First-principles data

We ran r²SCAN on HSE06 geometries on the Ga_Al–C_N complex in 2H-aluminum nitride (charge +1, spin 1, about C1 symmetry, nucleus: N with 3 Al at 1.89 to 1.90 Å and 1 Ga at 1.94 Å, 3.11 Å from the atom with the most spin) (remark: in a test radical the isotropic part was over 25% off the all-electron value) and found that its isotropic part of the nitrogen-14 hyperfine tensor is 2.99 MHz and its axial part b of the ¹⁴N hyperfine interaction (A∥ = a_iso + 2b) is 2.34 MHz.